VIr$_{4}$Ge$_{3}$ (I4/mmm, no. 139) by PET-OMat-S (machine-learned potential) → bulk modulus B$_{0}$ 187 GPa
Zr$_{2}$MnIr$_{2}$CuAl$_{2}$ (P-4m2, no. 115) by r2SCAN → electronic DOS in a window of about ±0.2 eV centered on the Fermi energy 0.390 states/eV per atom